Simulation summary

DFT-PBEsol run on VHfCN (R3m, No. 160), [11̄00] axis strained uniaxially by +1% finished: N(E) within ~0.2 eV of E_F = 0.448 states/eV per atom, average band velocity magnitude at E_F = 4.041 10⁵ m/s, strain energy = 1.368 meV/atom, uniaxial tensile stress (negative in compression) = 4.442 GPa
DFT-PBE run on CsCl-type TiRu finished: N(E) within ~0.2 eV of E_F = 0.267 states/eV per atom, average band velocity magnitude at E_F = 6.603 10⁵ m/s
PBE+D3(BJ) run on PbGeCS (P3m1), -0.5% biaxial strain in the (0001) plane (remark: doubtful) finished: N(E) within ~0.2 eV of E_F = 0.089 states/eV per atom
LAK run on LaTe₃ (Cmcm, No. 63) finished: N(E) within ~0.2 eV of E_F = 0.201 states/eV per atom